Calculated properties

AMSET without the carriers' screening of phonons (r2SCAN's bands fitted to HSE06's, with spin-orbit coupling) predicts that zinc-blende CdS (F-43m) has an electron mobility at 300 K (AMSET) of 261 cm²/Vs, an AMSET-calculated power factor (PF) at 300 K, maximised over electron concentration of 2.1 μW/(cm K²), an AMSET thermopower at n = 10¹⁹ cm⁻³ and T = 300 K of -103 μV/K, a maximum n-type thermoelectric figure of merit at 300 K for an assumed κ_L of 0.06, a μ_e (AMSET, 300 K, second-best axis) of 261 cm²/Vs and a polar optical phonon scattering rate of electrons in the pure crystal at 300 K of 34.6 per ps. In experiments on CdS (F-43m), the electron mobility is 20 cm²/(V s) (sphalerite).
AMSET without the carriers' screening of phonons (r2SCAN's bands fitted to HSE06's, with spin-orbit coupling) predicts that BeHgSe2 (I-42d) (temperature: 300, bands: hse06, carriers: electrons, doping: 19) has an electron mobility at 300 K (AMSET) of 157 cm²/Vs, a μ_e (AMSET, 300 K, second-best axis) of 165 cm²/Vs, a fraction of electron scattering due to polar phonons in the pure crystal at 300 K of 99 %, a polar optical phonon scattering rate of electrons in the pure crystal at 300 K of 66.6 per ps, an electron drift mobility μ computed using AMSET at a carrier density of 10¹⁹ cm⁻³ and 300 K of 120 cm²/Vs and an AMSET n-type conductivity at 300 K for n = 10¹⁹ cm⁻³ of 193 S/cm.
AMSET without the carriers' screening of phonons (r2SCAN's bands fitted to HSE06's, with spin-orbit coupling) gives MgCu2GeTe4 (I-42m) an electron mobility at 300 K (AMSET) of 503 cm²/Vs, an AMSET-calculated power factor (PF) at 300 K, maximised over electron concentration of 20.3 μW/(cm K²), an AMSET thermopower at n = 10¹⁹ cm⁻³ and T = 300 K of -233 μV/K, a maximum n-type thermoelectric figure of merit at 300 K for an assumed κ_L of 0.48, a μ_e (AMSET, 300 K, second-best axis) of 523 cm²/Vs and a polar optical phonon scattering rate of electrons in the pure crystal at 300 K of 8.4 per ps.
AMSET in r2SCAN gives AlZn2CuS4 (I-42m) (temperature: 300, carriers: electrons, doping: 19) an electron mobility at 300 K (AMSET) of 303 cm²/Vs, an AMSET thermopower at n = 10¹⁹ cm⁻³ and T = 300 K of -134 μV/K and an AMSET-calculated power factor (PF) at 300 K, maximised over electron concentration of 5.6 μW/(cm K²).